Co6NiPt [P4/mmm], 1 + 1 superlattice | PBEsol | crystal density: 11.33 g cm⁻³ | mean nearest-neighbour distance: 2.452 Å | cell length a: 2.542 Å | c lattice constant: 13.77 Å | average distance from Ni to its 12 nearest neighbors: 2.488 Å | average distance from Pt to its 12 nearest neighbors: 2.600 Å